Task: estimate the DFT-HSE06 result for Al on the Zr site (AlZr) in monoclinic zirconium(IV) oxide (P21/c) (charge -1).
Answer: d(Al–O) for the 4th–5th nearest O atoms 2.04 angstrom, Al–O stretching force constant for the 4th to 5th nearest O atoms -1.1 eV/Å² and spring constant along the line from aluminum to the 6th closest oxygen atom -3.6 eV/Å²